Computed values

Formula & Case & Functional & Remark & EB(Ti 2p3/2) (EF = 0, calibrated to one experimental line) [eV] \\
\hline
clean (100)-oriented TiN surface & surface Ti atom (bonded to 5 N, and to Cl of the adsorbate; level with the adsorbate-free surface's top heavy atom; one of 4 alike) beside intact adsorbed TiCl4, coverage 0.86 per nm² & PBEsol ΔSCF on r2SCAN+rVV10 geometries & its lab check passed, but had no case like this; its calibration, in a metal, may not carry over & 454.88 \\
bare TiSi₂ (001) substrate (C54 phase) & surface Ti atom (bonded to H and 8 Si; level with the adsorbate-free surface's top heavy atom) beside reacted SiHMe3 (split into C3H9Si (on Si and Ti) and H (on Si and Ti)), coverage 0.64 per nm² & RPBE ΔSCF on r2SCAN+rVV10 geometries & its lab check passed, but had no case like this; the thin slab distorts; the surface is metastable, as it has a lower form; its calibration, in a metal, may not carry over; other products may be lower & 453.84 \\